First-principles data

compound; case; theory; remark; ⁷¹Ga quadrupole coupling constant (C_Q) [MHz]; η_Q
a-InGaZnO4 at a low density of 4.75 g/cm³; "Ga atom (bonded to 4 O; 3.21 Å from the defect) at interstitial H (charge +1; as a hydroxyl; nearest metals In at 2.5 Å, In at 2.6 Å, In at 2.7 Å, Zn at 2.9 Å and Ga at 3.2 Å)"; r2SCAN; "such values missed their lab check; a learned potential made the glass"; -12.5; 0.61